Relaxed structures from a DFT study of these cases:
- an O vacancy near the interface of amorphous SiO2 on amorphous InGaZnO4
- an O vacancy with added 2 H near the interface of amorphous SiO2 on amorphous InGaZnO4

They can include metastable forms and reference structures, such as a clean host or a free molecule. Learned potentials proposed many of the starting structures, and made any amorphous part.

A periodic cell (Ga20H2In20O149Si35Zn20, charge +4), relaxed in r2SCAN:
246
Lattice="11 0 0 0 11 0 0 0 26.3236" pbc="T T T"
O 4.766 10.201 0.029
Si 9.302 10.117 0.109
O 7.612 9.911 0.166
O 6.648 1.846 0.331
O 9.63 0.631 0.376
O 4.514 3.7 0.523
O 1.586 7.466 0.574
Ga 6.27 0.103 0.735
Zn 8.743 2.224 0.672
O 2.067 2.381 0.779
O 9.585 6.147 0.766
O 2.104 10.327 0.861
In 5.364 5.75 0.967
O 6.771 7.302 0.983
Zn 0.41 6.045 1.239
O 10.029 9.125 1.197
In 8.662 7.631 1.846
Ga 1.006 8.801 1.898
Zn 2.975 3.808 2.011
O 9.019 3.277 2.24
In 1.894 0.943 2.286
O 1.081 4.646 2.356
O 6.044 10.757 2.493
O 4.287 5.355 2.696
Zn 4.608 9.363 2.755
O 2.711 8.434 2.887
Ga 10.681 3.527 2.96
O 10.972 7.354 2.983
O 5.997 2.819 3.15
O 0.737 10.204 3.196
O 0.424 1.936 3.394
O 3.507 10.903 3.368
O 3.126 2.492 3.479
Zn 7.847 2.461 3.533
O 8.182 8.543 3.636
Ga 5.557 4.478 3.808
Zn 3.675 6.96 3.769
O 7.013 5.598 3.902
Zn 7.404 10.278 3.873
In 5.026 1.201 4.03
Zn 0.755 5.834 4.159
O 5.162 8.181 4.234
Ga 2.251 9.823 4.228
O 8.552 0.806 4.264
O 10.349 4.442 4.58
In 10.62 0.561 4.745
In 9.986 8.141 4.728
Zn 6.864 7.389 4.84
O 2.463 6.109 4.996
Ga 2.539 2.169 5.213
O 6.158 10.88 5.283
O 1.75 0.508 5.446
In 8.39 4.902 5.367
O 4.777 4.554 5.472
O 7.266 3.119 5.608
O 2.743 8.982 5.745
O 8.637 6.926 5.798
O 10.618 9.75 5.769
O 4.246 1.863 5.95
O 0.254 6.95 6.042
Zn 5.039 9.323 5.961
O 1.831 3.53 6.284
Ga 3.16 4.908 6.314
In 7.889 1.184 6.402
O 10.062 1.769 6.403
Zn 10.823 3.559 6.457
Ga 1.967 7.489 6.517
Ga 5.625 3.46 6.748
O 6.232 7.939 6.861
O 9.395 4.744 7.279
In 2.016 10.436 7.308
O 3.245 6.409 7.428
Ga 10.032 6.566 7.452
O 8.168 10.429 7.485
Zn 10.034 9.752 7.629
O 4.277 10.114 7.623
Ga 4.493 0.941 7.701
O 6.116 1.815 7.653
O 6.469 4.886 7.759
O 3.938 3.862 7.902
Zn 5.278 6.589 7.927
Ga 7.527 8.738 7.91
O 1.618 8.529 8.157
O 2.73 1.223 8.261
O 9.239 8.033 8.26
Zn 10.293 1.565 8.447
O 8.438 2.229 8.526
Ga 2.337 2.993 8.466
O 0.307 10.909 8.489
Ga 7.915 4.044 8.635
O 0.478 6.045 8.649
O 0.494 3.188 8.722
In 2.321 6.925 9.4
Ga 6.793 1.503 9.452
O 4.487 7.558 9.505
Ga 10.797 4.659 9.631
O 6.882 9.013 9.633
O 5.02 0.717 9.73
Zn 4.778 4.085 9.815
O 8.963 5.018 9.822
In 4.811 9.593 9.766
Zn 0.915 9.63 10.01
O 6.571 3.309 10.057
O 3.068 3.059 10.261
O 3.501 5.556 10.607
O 2.844 10.099 10.705
O 7.566 0.672 10.911
In 3.128 1.113 10.915
In 8.362 9.644 10.922
O 10.304 10.317 10.883
O 1.436 7.975 11.07
Ga 8.155 5.878 11.245
O 9.751 2.467 11.342
O 0.48 4.984 11.318
O 6.33 5.911 11.317
Ga 4.758 6.817 11.305
Zn 2.313 4.292 11.563
O 9.062 7.394 11.685
Ga 10.579 0.897 11.821
O 1.282 1.562 11.907
In 7.75 2.534 11.914
O 4.793 8.616 11.98
In 0.185 6.948 12.379
Zn 10.308 3.933 12.567
O 8.169 4.534 12.553
In 2.715 8.961 12.677
O 5.812 2.801 12.843
O 7.596 9.549 12.88
O 3.652 1.31 12.992
O 4.439 5.975 13.145
In 6.181 4.823 13.31
O 9.973 0.089 13.444
O 2.463 4.237 13.509
O 2.107 6.968 13.517
Ga 5.805 9.244 13.476
Zn 8.587 7.991 13.581
O 5.946 0.244 13.739
Si 5.079 1.609 13.694
O 10.367 5.575 13.712
O 10.464 8.445 13.732
O 1.444 10.224 13.714
Zn 7.965 0.2 13.883
In 1.824 2.062 13.889
Si 3.04 5.712 13.956
O 8.233 2.092 14.099
O 10.821 2.752 14.051
Si 10.923 9.937 14.143
O 6.7 7.753 14.376
O 4.145 9.252 14.435
Si 9.508 2.591 14.99
O 4.716 2.229 15.157
Si 9.855 5.491 15.224
O 6.417 5.243 15.279
O 8.713 6.654 15.45
Si 7.063 6.668 15.54
O 9.194 4.068 15.598
O 3.394 5.69 15.573
O 10.546 10.085 15.732
O 1.847 1.865 15.882
Si 4.077 9.626 16.007
O 9.792 1.592 16.236
O 0.142 5.747 16.171
O 8.003 10.74 16.338
O 2.75 10.404 16.447
O 5.451 10.412 16.38
Si 9.609 0.039 16.616
Si 4.881 2.328 16.756
O 4.183 8.286 16.921
Si 2.391 0.894 17.008
Si 3.572 5.086 17.028
O 6.667 7.242 17.009
O 6.36 1.763 17.143
Si 6.642 0.161 17.153
O 4.568 3.853 17.21
O 3.807 1.463 17.601
Si 0.628 5.576 17.669
O 2.137 4.915 17.757
Si 5.325 7.597 17.782
O 4.469 6.152 18.105
O 9.947 10.785 18.172
O 1.388 0.814 18.281
O 0.705 7.066 18.305
O 10.578 4.688 18.529
O 6.725 10.668 18.692
Si 10.969 0.701 19.029
H 4.784 5.73 18.978
O 10.213 2.124 19.189
O 5.779 8.245 19.191
O 2.725 8.319 19.518
Si 10.362 3.616 19.706
Si 1.318 7.538 19.695
Si 5.993 9.775 19.803
O 4.462 10.231 20.136
O 5.258 5.538 20.431
O 0.234 0.107 20.501
H 3.094 3.081 20.463
O 1.68 6.185 20.547
O 0.322 8.467 20.547
O 0.73 3.646 20.605
O 9.152 4.034 20.711
Si 3.452 9.123 20.73
O 3.189 3.996 20.784
Si 1.668 4.758 21.202
O 6.782 9.796 21.193
Si 0.697 9.833 21.362
Si 4.679 4.42 21.505
O 4.3 7.982 21.57
O 2.31 9.82 21.623
Si 5.266 6.727 21.681
O 5.241 2.997 21.851
O 6.801 6.981 22.004
Si 8.913 3.896 22.303
O 7.643 2.994 22.676
O 4.6 5.545 22.676
Si 6.838 10.314 22.746
O 1.753 4.846 22.758
O 10.968 9.851 22.78
O 6.133 0.78 22.875
O 9.1 8.01 22.87
Si 6.21 2.361 23.035
O 10.212 3.241 23.007
O 8.707 5.382 22.982
O 8.418 10.564 23.042
Si 7.999 6.87 23.084
Si 9.551 9.482 23.43
O 6.178 9.252 23.741
Si 1.888 4.83 24.361
O 5.671 2.875 24.464
Si 10.584 3.219 24.585
O 7.45 6.844 24.615
O 2.705 3.487 24.762
O 2.456 6.255 24.787
O 0.584 2.003 24.911
O 0.375 4.636 24.951
O 9.735 9.447 25.017
O 2.822 8.986 25.081
O 2.958 0.782 25.16
O 9.215 3.354 25.431
Si 2.11 2.137 25.506
In 8.5 5.321 25.638
In 6.18 8.415 25.601
Si 2.774 7.505 25.769
Si 3.149 10.35 25.932
Si 5.82 3.151 26.07
O 4.331 7.253 26.231
O 6.775 4.469 26.308

A periodic cell (Ga20H2In20O149Si35Zn20, charge +4), relaxed in r2SCAN:
246
Lattice="11 0 0 0 11 0 0 0 26.3236" pbc="T T T"
Si 9.296 10.133 0.146
O 4.743 10.188 0.059
O 7.605 9.915 0.169
O 6.636 1.85 0.336
O 9.617 0.628 0.516
O 4.511 3.695 0.554
O 1.575 7.447 0.569
Ga 6.26 0.104 0.734
Zn 8.719 2.233 0.691
O 2.041 2.362 0.806
O 9.549 6.124 0.778
O 2.08 10.305 0.871
In 5.336 5.752 0.952
O 6.706 7.338 1.009
Zn 0.383 6.035 1.228
O 10.015 9.092 1.196
In 8.617 7.623 1.826
Ga 1.004 8.784 1.891
Zn 2.97 3.794 2.007
In 1.883 0.923 2.295
O 9.024 3.279 2.266
O 1.079 4.643 2.353
O 6.043 10.759 2.496
O 4.288 5.355 2.703
Zn 4.611 9.354 2.736
O 2.718 8.422 2.883
Ga 10.691 3.518 2.968
O 10.992 7.342 2.985
O 6.007 2.812 3.164
O 0.733 10.185 3.206
O 0.449 1.94 3.435
O 3.505 10.892 3.37
Zn 7.854 2.449 3.543
O 3.139 2.486 3.485
O 8.181 8.529 3.633
Ga 5.559 4.475 3.801
Zn 3.684 6.954 3.77
O 7.017 5.595 3.908
Zn 7.407 10.269 3.864
In 5.025 1.193 4.026
Zn 0.776 5.829 4.141
O 5.165 8.185 4.235
Ga 2.257 9.8 4.223
O 8.556 0.792 4.269
O 10.366 4.441 4.59
In 10.623 0.544 4.747
In 9.993 8.126 4.711
Zn 6.867 7.384 4.837
O 2.473 6.099 5.001
Ga 2.535 2.155 5.208
O 6.169 10.878 5.287
In 8.402 4.897 5.356
O 1.752 0.494 5.457
O 4.788 4.544 5.473
O 7.282 3.114 5.622
O 2.742 8.97 5.749
O 8.648 6.92 5.805
O 10.593 9.737 5.77
O 4.244 1.847 5.954
O 0.26 6.947 6.046
Zn 5.045 9.318 5.953
O 1.841 3.513 6.299
Ga 3.17 4.895 6.311
In 7.89 1.165 6.395
O 10.064 1.762 6.402
Zn 10.828 3.551 6.444
Ga 1.973 7.474 6.518
Ga 5.641 3.453 6.746
O 6.237 7.929 6.858
O 9.397 4.734 7.282
In 2.028 10.426 7.308
O 3.249 6.393 7.432
Ga 10.034 6.562 7.446
O 8.164 10.431 7.519
Zn 10.034 9.745 7.629
O 4.287 10.105 7.62
Ga 4.504 0.933 7.691
O 6.126 1.806 7.654
O 6.474 4.878 7.771
O 3.951 3.848 7.903
Zn 5.284 6.578 7.923
Ga 7.53 8.726 7.905
O 1.632 8.521 8.167
O 2.747 1.207 8.29
O 9.242 8.026 8.271
Zn 10.307 1.557 8.43
O 8.452 2.215 8.536
Ga 2.345 2.985 8.459
O 0.316 10.898 8.483
Ga 7.937 4.034 8.615
O 0.505 3.176 8.73
O 0.48 6.039 8.654
Ga 6.816 1.475 9.447
In 2.33 6.908 9.399
O 4.495 7.545 9.503
Ga 10.812 4.648 9.635
O 6.886 8.986 9.633
O 5.047 0.696 9.735
Zn 4.791 4.069 9.803
O 8.973 4.989 9.833
In 4.817 9.578 9.757
O 6.586 3.291 10.05
Zn 0.93 9.604 9.993
O 3.078 3.057 10.262
O 3.516 5.546 10.607
O 2.853 10.086 10.704
O 7.602 0.661 10.926
In 3.133 1.103 10.883
In 8.388 9.606 10.891
O 10.323 10.295 10.876
O 1.447 7.959 11.074
Ga 8.168 5.872 11.239
O 0.499 4.974 11.323
O 6.344 5.906 11.324
Ga 4.766 6.804 11.303
O 9.774 2.466 11.357
Zn 2.339 4.293 11.573
O 9.088 7.379 11.679
Ga 10.597 0.883 11.795
O 1.297 1.549 11.9
In 7.764 2.571 11.86
O 4.792 8.598 11.977
In 0.204 6.932 12.39
Zn 10.331 3.928 12.575
O 8.183 4.538 12.563
In 2.719 8.949 12.671
O 5.836 2.803 12.807
O 7.605 9.507 12.85
O 3.667 1.315 12.973
O 4.446 5.966 13.155
In 6.19 4.829 13.314
O 9.989 0.087 13.426
O 2.476 4.238 13.524
O 2.117 6.964 13.523
Ga 5.816 9.21 13.459
Si 5.11 1.596 13.633
Zn 8.597 7.961 13.577
O 5.962 0.226 13.674
Zn 7.981 0.216 13.701
O 10.382 5.556 13.726
O 10.468 8.439 13.736
O 1.453 10.216 13.715
In 1.847 2.076 13.868
Si 3.053 5.714 13.991
O 8.227 2.078 14.115
O 10.841 2.729 14.064
Si 10.93 9.932 14.136
O 6.7 7.708 14.344
O 4.163 9.231 14.439
Si 9.521 2.574 14.979
O 4.819 2.228 15.117
Si 9.859 5.48 15.237
O 6.439 5.209 15.297
O 8.71 6.64 15.442
Si 7.059 6.654 15.543
O 9.188 4.046 15.595
O 3.401 5.72 15.598
O 10.55 10.098 15.726
O 2.008 1.926 15.866
Si 4.075 9.63 16.001
O 0.127 5.746 16.19
O 9.756 1.591 16.254
O 5.433 10.511 16.305
O 2.735 10.405 16.413
O 8.016 10.727 16.419
Si 9.635 0.029 16.648
Si 4.748 2.377 16.695
H 7.123 2.374 16.855
Si 2.412 0.89 16.998
O 6.663 7.271 16.985
O 4.228 8.372 16.991
O 6.38 1.811 17.138
Si 3.581 5.194 17.105
Si 6.636 0.063 17.166
O 4.502 3.861 17.176
O 3.883 1.38 17.584
Si 0.602 5.605 17.704
O 2.125 5.004 17.783
Si 5.318 7.541 17.812
O 4.509 6.146 18.118
O 1.378 0.866 18.224
O 9.989 10.79 18.197
O 0.601 7.097 18.333
O 10.563 4.676 18.531
O 6.604 10.704 18.714
Si 10.991 0.756 19.04
O 10.169 2.142 19.169
O 5.828 8.216 19.205
H 5.043 5.697 19.504
O 2.65 8.149 19.631
Si 10.381 3.623 19.736
Si 1.158 7.51 19.774
Si 5.915 9.742 19.825
O 4.364 10.14 20.086
O 0.318 0.203 20.509
O 5.394 5.557 20.453
O 0.222 8.589 20.515
O 0.73 3.587 20.617
O 9.143 4.047 20.719
O 3.19 4.323 20.666
O 1.257 6.179 20.685
Si 3.396 9.036 20.761
Si 1.698 4.722 21.169
O 6.708 9.841 21.203
Si 0.684 9.896 21.367
Si 4.538 4.433 21.49
O 4.341 7.974 21.6
Si 5.343 6.755 21.745
O 2.285 9.762 21.665
O 5.132 3.024 21.87
O 6.877 7.04 22.022
Si 8.887 3.907 22.306
O 7.559 3.082 22.656
O 4.702 5.559 22.675
O 1.772 4.734 22.754
O 10.941 9.961 22.776
Si 6.79 10.354 22.76
O 6.111 0.827 22.88
O 9.159 8.039 22.927
Si 6.135 2.416 23.019
O 10.145 3.186 23.017
O 8.742 5.396 23.022
O 8.374 10.572 23.044
Si 8.06 6.898 23.118
Si 9.55 9.544 23.445
O 6.128 9.29 23.755
Si 1.856 4.809 24.338
O 5.63 2.889 24.478
Si 10.558 3.194 24.58
O 7.478 6.876 24.639
O 2.679 3.497 24.834
O 2.401 6.253 24.753
O 0.563 1.988 24.928
O 0.334 4.621 24.93
O 9.758 9.555 25.029
O 2.801 8.982 25.081
O 2.941 0.778 25.188
O 9.196 3.326 25.446
Si 2.086 2.132 25.528
In 8.503 5.297 25.613
In 6.153 8.421 25.596
Si 2.745 7.487 25.741
Si 3.128 10.338 25.942
Si 5.806 3.156 26.074
O 4.306 7.228 26.188
O 6.762 4.479 26.306

A periodic cell (Ga20In20O149Si35Zn20, charge +2), relaxed in HSE06:
244
Lattice="11 0 0 0 11 0 0 0 26.3236" pbc="T T T"
O 4.752 10.192 0.032
Si 9.309 10.139 0.123
O 7.622 9.895 0.167
O 6.641 1.847 0.337
O 9.608 0.62 0.541
O 4.541 3.694 0.532
O 1.589 7.444 0.556
Ga 6.272 0.092 0.707
Zn 8.723 2.237 0.672
O 2.072 2.351 0.803
O 9.498 6.136 0.789
In 5.316 5.739 0.889
O 2.11 10.308 0.867
O 6.629 7.369 0.99
Zn 0.343 6.06 1.232
O 10.015 9.078 1.16
In 8.542 7.685 1.728
Ga 1.058 8.771 1.886
Zn 2.967 3.784 2.004
In 1.891 0.917 2.289
O 9.022 3.256 2.273
O 1.053 4.637 2.337
O 6.055 10.751 2.473
O 4.31 5.348 2.674
Zn 4.638 9.351 2.746
O 2.767 8.427 2.873
Ga 10.687 3.502 2.964
O 0.07 7.35 2.979
O 5.995 2.788 3.189
O 0.765 10.175 3.182
O 0.425 1.907 3.399
O 3.516 10.895 3.371
Zn 7.849 2.439 3.547
O 3.114 2.474 3.487
O 8.193 8.525 3.577
Ga 5.549 4.459 3.795
Zn 3.702 6.945 3.766
O 7.006 5.558 3.933
Zn 7.42 10.271 3.851
In 5.024 1.176 4.037
Zn 0.789 5.806 4.137
O 5.184 8.174 4.25
Ga 2.271 9.8 4.216
O 8.558 0.791 4.288
O 10.364 4.42 4.584
In 10.623 0.544 4.746
In 9.999 8.104 4.651
Zn 6.888 7.372 4.814
O 2.488 6.089 4.999
Ga 2.539 2.136 5.219
O 6.17 10.866 5.268
In 8.41 4.884 5.353
O 1.742 0.478 5.451
O 4.77 4.505 5.465
O 7.289 3.107 5.633
O 8.66 6.91 5.738
O 2.737 8.964 5.736
O 10.56 9.721 5.707
O 4.24 1.819 5.945
O 0.264 6.946 6.014
Zn 5.074 9.317 5.974
O 1.835 3.509 6.271
Ga 3.167 4.879 6.319
In 7.898 1.175 6.41
O 10.069 1.744 6.411
Zn 10.822 3.54 6.462
Ga 1.977 7.464 6.503
Ga 5.641 3.449 6.748
O 6.258 7.941 6.893
O 9.394 4.748 7.264
In 2.026 10.409 7.312
O 3.246 6.384 7.429
Ga 10.039 6.561 7.414
O 8.173 10.431 7.491
Zn 10.037 9.727 7.579
O 4.276 10.104 7.628
Ga 4.483 0.931 7.708
O 6.107 1.801 7.65
O 6.452 4.873 7.768
O 3.924 3.827 7.896
Zn 5.265 6.608 7.933
Ga 7.534 8.753 7.949
O 1.629 8.505 8.126
O 2.714 1.206 8.232
O 9.237 8.016 8.221
Zn 10.289 1.541 8.458
O 8.427 2.227 8.524
Ga 2.326 2.966 8.474
O 0.303 10.867 8.477
Ga 7.891 4.032 8.649
O 0.477 6.04 8.627
O 0.485 3.187 8.718
In 2.302 6.941 9.399
Ga 6.775 1.508 9.457
O 4.471 7.572 9.517
Ga 10.78 4.67 9.614
O 4.999 0.71 9.724
O 6.89 9.045 9.663
Zn 4.756 4.068 9.804
O 8.946 5.022 9.807
In 4.801 9.595 9.793
O 6.554 3.304 10.047
Zn 0.889 9.651 10.058
O 3.046 3.034 10.26
O 3.483 5.556 10.567
O 2.839 10.104 10.726
O 7.537 0.68 10.908
O 10.268 10.359 10.89
In 3.117 1.108 10.966
In 8.336 9.679 10.998
O 1.406 7.973 11.064
Ga 8.139 5.871 11.243
O 0.449 4.989 11.302
O 6.315 5.912 11.307
Ga 4.736 6.803 11.316
O 9.732 2.446 11.365
Zn 2.291 4.313 11.538
O 9.044 7.377 11.701
Ga 10.572 0.902 11.892
O 1.278 1.554 11.946
In 7.746 2.496 11.958
O 4.77 8.599 11.994
In 0.167 6.953 12.398
O 8.145 4.515 12.526
Zn 10.274 3.945 12.572
In 2.714 8.936 12.725
O 5.811 2.799 12.831
O 7.592 9.53 12.938
O 3.645 1.347 12.999
O 4.409 5.936 13.112
In 6.164 4.814 13.305
O 9.947 0.061 13.473
O 2.43 4.244 13.472
O 2.102 6.952 13.48
Ga 5.786 9.221 13.507
Zn 8.559 7.94 13.623
O 5.936 0.241 13.659
Si 5.082 1.609 13.695
O 10.344 5.58 13.723
O 10.436 8.43 13.747
O 1.408 10.177 13.698
In 1.834 2.141 13.906
Zn 7.933 0.164 14.027
O 10.799 2.744 14.03
Si 3.026 5.699 13.973
O 8.232 2.074 14.105
Si 10.901 9.914 14.169
O 6.645 7.714 14.373
O 4.138 9.241 14.455
Si 9.504 2.589 14.993
O 4.756 2.21 15.152
O 6.42 5.207 15.246
Si 9.825 5.501 15.24
O 8.661 6.649 15.42
O 9.182 4.064 15.583
O 3.351 5.672 15.553
Si 7.005 6.644 15.563
O 10.521 10.071 15.753
O 1.854 1.886 15.864
Si 4.101 9.666 16.032
O 9.812 1.591 16.224
O 0.073 5.796 16.197
O 5.468 10.518 16.261
O 8.001 10.786 16.331
O 2.75 10.441 16.398
Si 9.612 0.051 16.645
Si 4.876 2.361 16.765
Si 2.397 0.919 16.994
O 6.613 7.193 17.014
O 4.261 8.425 17.017
O 4.528 3.868 17.128
Si 3.567 5.151 17.081
Si 6.617 0.195 17.151
O 6.359 1.797 17.166
O 3.817 1.455 17.574
O 2.078 4.898 17.691
Si 0.606 5.58 17.688
Si 5.263 7.483 17.851
O 4.353 6.18 18.04
O 1.355 0.833 18.219
O 9.939 10.817 18.196
O 0.677 7.061 18.334
O 10.547 4.68 18.523
O 6.67 10.631 18.652
Si 10.979 0.748 19.037
O 10.183 2.143 19.205
O 5.822 8.19 19.211
O 2.7 8.175 19.617
Si 10.401 3.634 19.734
Si 1.243 7.486 19.766
Si 5.956 9.722 19.774
O 4.418 10.15 20.083
O 0.308 0.16 20.493
O 5.524 5.561 20.509
O 0.281 8.546 20.511
O 0.765 3.605 20.583
O 9.185 4.075 20.741
O 3.248 4.264 20.68
O 1.361 6.169 20.683
Si 3.469 9.029 20.755
Si 1.779 4.697 21.143
O 6.751 9.844 21.163
Si 0.736 9.866 21.339
Si 4.651 4.494 21.407
O 4.395 7.982 21.603
O 2.333 9.765 21.639
Si 5.37 6.704 21.694
O 5.196 3.058 21.847
O 6.87 7.103 22.112
Si 8.91 3.925 22.313
O 7.61 3.086 22.698
O 1.736 4.696 22.738
O 4.645 5.576 22.681
Si 6.832 10.369 22.701
O 6.17 0.844 22.831
O 10.997 9.927 22.758
Si 6.161 2.432 22.975
O 10.168 3.202 23.028
O 9.208 8.024 22.958
O 8.424 10.562 22.983
O 8.747 5.401 23.07
Si 8.072 6.916 23.133
Si 9.593 9.546 23.412
O 6.17 9.371 23.764
Si 1.868 4.813 24.3
O 5.657 2.853 24.463
Si 10.587 3.21 24.579
O 2.372 6.272 24.717
O 7.533 6.912 24.677
O 2.69 3.515 24.843
O 0.581 1.999 24.94
O 0.36 4.628 24.939
O 9.785 9.616 25.001
O 2.795 8.994 25.072
O 2.946 0.785 25.182
Si 2.106 2.146 25.521
O 9.238 3.342 25.462
In 6.139 8.416 25.532
In 8.522 5.293 25.577
Si 2.736 7.489 25.703
Si 3.14 10.345 25.925
Si 5.828 3.15 26.039
O 4.295 7.215 26.134
O 6.775 4.481 26.272
